At the DFT (LDA) level, NaScSTe in R3m shows an elastic constant C13 of 26.18 GPa, an elastic constant C33 of 69.70 GPa, an elastic constant C44 of 27.14 GPa, a Poisson's ratio (Hill average) of 0.236, a longitudinal speed of sound in a polycrystal of 4.618 km/s and a transverse speed of sound in a polycrystal of 2.715 km/s.